DFT results

[r²SCAN+rVV10] trimethylchlorosilane (TMCS) adsorbed on clean Ag(111), molecular adsorbate, areal density 0.87 nm⁻²: minimum Cl-Ag distance between adsorbate Cl and surface Ag = 2.93 angstrom, largest change in Si-Cl bond length on adsorption = 0.027 angstrom